Calculated properties

Crystal & Space group & System & Theory & Result \\
\hline
Cd3 Hg2 Se1 Te4 & R3m, rhombohedral & (10-10) biaxial strain, ε = -0.8% & DFT-r2SCAN & E$_{strained}$ − E$_{unstrained}$ 0.842 meV atom⁻¹; average in-plane stress (σ$_{xx}$ + σ$_{yy}$)/2 (tensile > 0) -0.495 GPa \\
Cu2 Hg1 Se1 Si1 Te3 & Cm, monoclinic & -3.6% [100] uniaxial strain & DFT-r2SCAN & E$_{strained}$ − E$_{unstrained}$ 6.868 meV atom⁻¹; longitudinal stress in uniaxial tension (+) or compression (−) -2.317 GPa \\
Hg3 Mg1 Se1 Te3 & R3m, rhombohedral & (0001) biaxial strain, ε = +0.8% & r2SCAN+D3(BJ)-ATM & E$_{strained}$ − E$_{unstrained}$ 0.980 meV atom⁻¹; average in-plane stress (σ$_{xx}$ + σ$_{yy}$)/2 (tensile > 0) 0.590 GPa \\
Ag1 Li2 P1 S4 & I-42m, tetragonal & shear strain of +6.75% between the [100] and [001] directions & DFT-r2SCAN & E$_{strained}$ − E$_{unstrained}$ 5.481 meV atom⁻¹; shear stress τ 1.317 GPa \\
Br4 Ca1 Cl2 Li2 Mg1 & P1, triclinic & +2% [010] uniaxial strain & PET-MAD-S 1.6+D3(BJ) (machine-learned potential) & E$_{strained}$ − E$_{unstrained}$ 1.148 meV atom⁻¹; longitudinal stress in uniaxial tension (+) or compression (−) 0.745 GPa \\
rhombohedral aluminium carbide & - & shear strain of +1.12% between the [1-100] and [0001] directions & SevenNet-l3i5 (machine-learned potential) & E$_{strained}$ − E$_{unstrained}$ 0.462 meV atom⁻¹; shear stress τ 1.134 GPa \\
Al2 In3 N2 P3 & R3m, rhombohedral & +2.4% [1-100] uniaxial strain & TM & E$_{strained}$ − E$_{unstrained}$ 3.275 meV atom⁻¹; longitudinal stress in uniaxial tension (+) or compression (−) 2.541 GPa \\
Bi1 Cs2 P1 Sr2 & P4mm, tetragonal & (100) biaxial strain, ε$_∥$ = +3%, ε$_⊥$ = 0 & SevenNet-l3i5 (machine-learned potential) & E$_{strained}$ − E$_{unstrained}$ 9.667 meV atom⁻¹; average in-plane stress (σ$_{xx}$ + σ$_{yy}$)/2 (tensile > 0) 0.926 GPa \\